First-principles data

compound	system	theory	remark	Bader charge of Hf (ground state) [e]	gain of electrons on the atom with a core hole (in the bands within about 1 eV of the Fermi level)
monoclinic HfO2(001) between Ti3AlC(001) electrodes	Hf atom (bonded to 4 O at 1.96 to 2.47 Å, 1 Cl at 2.95 Å, 1 Al at 2.99 Å and 1 Ti at 3.24 Å; bonded to the added Cl; 2.6 Å into the monoclinic HfO2(001) from the electrode's outer plane) at Cl on O's site (2.2 Å into the monoclinic HfO2(001) from the electrode's outer plane) in a stack	r2SCAN meta-GGA	one small model of the interface; the stack's own moments are left out	2.00	0.72